Calculated properties

Formula & Case & Theory & Remark & Result \\
\hline
Sc-doped wurtzite AlN with Sc on 41.7% of cation sites & uniform switching path through layered-hexagonal, (0001) film, ε$_{biax}$ = -3%, one quasirandom Al$_{28}$Sc$_{20}$N$_{48}$ cell & HSE06 on r²SCAN+rVV10 geometries & not checked against measurements & switching barrier 394.6 meV per formula unit \\
substitutional Sb on the Ni site 0.7 Å below the Ni-terminated δ-Ni$_2$Si(100) surface & b < a < c setting, Sb relaxes off-site & RPBE on rescaled rev-vdW-DF2 geometries & the same calculation in rev-vdW-DF2 missed its lab check on pure metals; the clean slab may be magnetic & substitution energy (Sb taken from gaseous SbH3 minus 3/2 H2, Ni returned to ferromagnetic solid Ni) -0.94 eV \\
parallel-stacked heterobilayer of SnS$_2$ on GaSe sliding from the AbbA BcA to the AbbA CaB configuration & stacking listed bottom to top, anions in uppercase, layers strained to a common in-plane lattice constant & DFT (LDA) & not checked against measurements & lattice constant 3.664 Å; change in the electrostatic potential step (vacuum above minus below) 109.5 mV; switchable 2D polarization (half the magnitude of the change in the vertical dipole per area) 0.485 pC/m; sliding barrier (out of AbbA BcA stacking) 22.66 meV per unit cell; sliding barrier per area (out of AbbA BcA stacking) 1.949 meV/Å²; sliding barrier (out of AbbA CaB stacking) 12.21 meV per unit cell \\
amorphous In-Ga-Zn-O (In:Ga:Zn = 5:1:3) & O atom (bonded to 3 In and 1 Zn at 1.97 to 2.20 Å), defect-free, melt-quenched sample 1 & DFT (r2SCAN) & such values missed their lab check; a learned potential made the glass & quadrupole coupling C_Q of ¹⁷O 1.26 MHz; field-gradient asymmetry η 0.76 \\
reaction Al(Me-amd)I* → Al(Me-amd)* + I* on Al-terminated θ-CuAl2(001) & Me-amd: N,N'-dimethylacetamidinate & r²SCAN+rVV10//rev-vdW-DF2 & this method puts whole depositions too far uphill & reaction energy (each species adsorbed separately) 0.26 eV \\
the gas-phase reaction Hf(NMe2)3(O2CH) → Hf(NMe2)3 + O2CH & - & r²SCAN-D4//PBE0-D3(BJ) & not checked against measurements; the functionals disagree widely & bond dissociation enthalpy at 298 K 522.8 kJ/mol \\
bare C54-TiSi2(001) & reaction Hf(OiPr)4 → C12H27HfO4* + H* (by C-H scission; Hf(OiPr)4 = tetraisopropoxohafnium), 1.57 nm² cell, gas at 10 Pa & transition-state theory on optB88-vdW//r²SCAN+rVV10 & r2SCAN+rVV10 missed its lab check on sticking probabilities; assumes that the H is carried off; includes a rearrangement of the surface; the slab has a lower form; with estimated vibrations & log10 of the net rate per site in s⁻¹, ignoring competing reactions (150 °C) 0.7; log10 of the net rate per site in s⁻¹, ignoring competing reactions (250 °C) 2.8; log10 of the net rate per site in s⁻¹, ignoring competing reactions (350 °C) 3.8; log10 of the net rate per site in s⁻¹, ignoring competing reactions (450 °C) 4.0 \\
monoclinic (P21/c) HfO2 with Sr on 3.12% of the cation sites and compensating vacancies on 1.56% of the O sites & stress-free, one quasi-random Hf31SrO63 cell & r²SCAN+rVV10 & - & monoclinic angle 99.1 degrees; volume per cation site 34.50 Å³ \\
Rh(CH$_2$CHCH$_2$)(CO)$_2$* → Rh(CO)$_2$* + CH$_2$CHCH$_2$* over the Si-terminated (011) facet of RhSi (MnP-type structure, b < a < c) & - & harmonic transition-state theory on RPBE//rev-vdW-DF2 & - & log10 of the forward rate constant in s⁻¹ (200 °C) 13.0; log10 of the forward rate constant in s⁻¹ (300 °C) 13.1; log10 of the forward rate constant in s⁻¹ (400 °C) 13.1; log10 of the backward rate constant in s⁻¹ (300 °C, per site at unit coverages) 4.0; log10 of the reaction probability per collision from the gas (300 °C) 0.0 \\
HfO$_2$ (amorphous, 6.7 surface OH per nm²) & N atom (bonded to N, and to Hf of the surface) of intact adsorbed N2O, surface coverage 0.84 nm⁻² & r²SCAN on r²SCAN+rVV10 geometries & one small patch, and a learned potential made the glass; less sure, as electrons probably drifted into a level that the hole pulls down & Bader charge of N (with the core hole, counting its charge) -0.27 e; adsorbate's gain of Bader electrons with the core hole (which overstates the charge transfer) 0.37 \\
amorphous In-Ga-Zn-O (In:Ga:Zn = 2:1:1) & O atom (bonded to 2 In and 1 Zn; 2.87 Å from the defect) at an O vacancy holding two H (charge 0; as two H on metals; the missing O was bonded to 3 In and 1 Zn; nearest metals In at 2.0 Å, In at 2.2 Å, In at 2.3 Å, Zn at 3.1 Å and Ga at 3.6 Å) & DFT (r2SCAN) & such values missed their lab check; a learned potential made the glass & quadrupole coupling C_Q of ¹⁷O 2.89 MHz; field-gradient asymmetry η 0.71 \\
the reaction CH3C(CH)C(CH2)CH3* → CH3C(CH)C(CH)CH3* + H* on Ru(10-11) & - & r²SCAN+rVV10//rev-vdW-DF2 & the same calculation in rev-vdW-DF2 missed its lab check & activation barrier from the adsorbed reactant 0.31 eV \\